Within r²SCAN, Fe2NiPtGe8 (Immm) is found to have a density of electronic states g(E) within roughly 0.4 eV on either side of the Fermi level of 0.229 states/eV per atom, a spin polarization near EF of 33.02 % and a highest spin moment of any atom of 1.263 Bohr magnetons.
CdI2-type vanadium ditelluride (AFM stacking of FM (0001) layers) was studied in MS-PBEl, where its density of electronic states g(E) within roughly 0.4 eV on either side of the Fermi level equals 0.590 states/eV per atom and its highest spin moment of any atom equals 1.530 Bohr magnetons.
Ge₄P₅N₃ (R3, no. 146) (cell parameters taken from Sn₄P₅N₃) was studied in OFR2, where its density of electronic states g(E) within roughly 0.4 eV on either side of the Fermi level equals 0.323 states/eV per atom.
Within r²SCAN, In₈As₃Sb₅ (C222, no. 21) (-0.8% [100] uniaxial strain) is found to have a density of electronic states g(E) within roughly 0.4 eV on either side of the Fermi level of 0.398 states/eV per atom and a σ (uniaxial, tension positive) of -0.567 GPa.
Co₂Pt₃Pd₂ (C2/m, no. 12) (spin-polarized, FM) was studied in WC, where its density of electronic states g(E) within roughly 0.4 eV on either side of the Fermi level equals 1.152 states/eV per atom, its spin polarization near EF equals -39.27 % and its highest spin moment of any atom equals 2.016 Bohr magnetons.
Within rSCAN, WTiSi2C4 (P3m1) (P3m1 order with 40% unlike pairs) (remark: doubtful: the average over energy may be far from the value at the Fermi level itself, and can even change the other way) is found to have a density of electronic states g(E) within roughly 0.4 eV on either side of the Fermi level of 0.252 states/eV per atom.
Within r²SCAN, TaNbC₂ (Cm, no. 8) is found to have a density of electronic states g(E) within roughly 0.4 eV on either side of the Fermi level of 0.322 states/eV per atom.
Within PBEsol, LiVTe₂ (P3m1, no. 156) is found to have a density of electronic states g(E) within roughly 0.4 eV on either side of the Fermi level of 0.534 states/eV per atom and an energy relative to the ordered P63/mmc structure of 103.9 meV atom⁻¹.
Within HISS, Fe₁₀CoPt (P1̄, no. 2) is found to have a density of electronic states g(E) within roughly 0.4 eV on either side of the Fermi level of 0.285 states/eV per atom, a spin polarization near EF of -29.52 % and a highest spin moment of any atom of 3.158 Bohr magnetons.
Within LDA, RhSb₃Se₃S₅ (Cm, no. 8) is found to have a density of electronic states g(E) within roughly 0.4 eV on either side of the Fermi level of 0.404 states/eV per atom.
monoclinic Nb₆C₅ was studied in PBEsol, where its density of electronic states g(E) within roughly 0.4 eV on either side of the Fermi level equals 0.348 states/eV per atom, its arithmetic mean of the Voigt and Reuss shear moduli equals 175.7 GPa, its VRH-averaged elastic modulus E equals 429.7 GPa, its VRH Poisson's ratio equals 0.223, its polycrystalline P-wave velocity equals 7.946 km s⁻¹ and its vt (polycrystal) equals 4.747 km s⁻¹.
Fe₂Pd₅ (C2/c, no. 15) was studied in PBEsol, where its density of electronic states g(E) within roughly 0.4 eV on either side of the Fermi level equals 0.860 states/eV per atom, its spin polarization near EF equals -55.05 % and its highest spin moment of any atom equals 3.123 Bohr magnetons.
Within r²SCAN, VAgCd₂ (P4/mmm, no. 123) (cell parameters taken from VCuCd₂) is found to have a density of electronic states g(E) within roughly 0.4 eV on either side of the Fermi level of 0.448 states/eV per atom and a highest spin moment of any atom of 2.766 Bohr magnetons.
Co2Ni9As (P4/mmm) (-2.4% biaxial strain in the (001) plane, other dimensions held) was studied in r²SCAN, where its density of electronic states g(E) within roughly 0.4 eV on either side of the Fermi level equals 0.936 states/eV per atom, its spin polarization near EF equals -65.00 % and its highest spin moment of any atom equals 1.980 Bohr magnetons.
HfTa₂W₈ (C2/m, no. 12) (+0.75% [001] uniaxial strain) was studied in r²SCAN, where its density of electronic states g(E) within roughly 0.4 eV on either side of the Fermi level equals 0.500 states/eV per atom, its strain energy equals 0.820 meV atom⁻¹ and its σ (uniaxial, tension positive) equals 2.160 GPa.
Within HSE06, TaTiIr₁₀ (Pmmm, no. 47) is found to have a density of electronic states g(E) within roughly 0.4 eV on either side of the Fermi level of 0.519 states/eV per atom.
Within WC, FeNi9Cu2 (P4/mmm) is found to have a density of electronic states g(E) within roughly 0.4 eV on either side of the Fermi level of 1.189 states/eV per atom, a spin polarization near EF of -49.47 % and a highest spin moment of any atom of 2.765 Bohr magnetons.
Within r²SCAN, Pb5Se6 (C2/m) is found to have a density of electronic states g(E) within roughly 0.4 eV on either side of the Fermi level of 0.558 states/eV per atom.
Within HISS, V₆Cr₅In (Immm, no. 71) (cell parameters taken from V₆Cr₅Al) (remark: doubtful: the average over energy may be far from the value at the Fermi level itself, and can even change the other way) is found to have a density of electronic states g(E) within roughly 0.4 eV on either side of the Fermi level of 0.540 states/eV per atom.
Within PBEsol, W3Ti2Si2C7 (R3m) (+1% uniaxial strain along [0001]) is found to have a density of electronic states g(E) within roughly 0.4 eV on either side of the Fermi level of 0.406 states/eV per atom, a strain energy of 1.079 meV atom⁻¹ and a σ (uniaxial, tension positive) of 2.588 GPa.
NpSi (P21/m) (+4.5% biaxial strain in the (100) plane, other dimensions held) was studied in PBEsol, where its density of electronic states g(E) within roughly 0.4 eV on either side of the Fermi level equals 2.413 states/eV per atom, its highest spin moment of any atom equals 3.407 Bohr magnetons, its strain energy equals 51.20 meV atom⁻¹ and its direction-averaged in-plane stress σip (positive for tension) equals 8.268 GPa.
TiNi3 (R-3m) was studied in revTPSS, where its density of electronic states g(E) within roughly 0.4 eV on either side of the Fermi level equals 0.358 states/eV per atom.
Within PBEsol+SOC, diiron silicide (Fe₂Si) (P3̄m1, no. 164) (AFM stacking of FM (112̄0) layers) is found to have a density of electronic states g(E) within roughly 0.4 eV on either side of the Fermi level of 0.845 states/eV per atom and a maximum magnitude of the site-projected orbital moment of 0.048 Bohr magnetons.
Within HISS, Pt₂NiAgCo₈ (P2/m, no. 10) is found to have a density of electronic states g(E) within roughly 0.4 eV on either side of the Fermi level of 0.207 states/eV per atom, a spin polarization near EF of -25.85 % and a highest spin moment of any atom of 2.355 Bohr magnetons.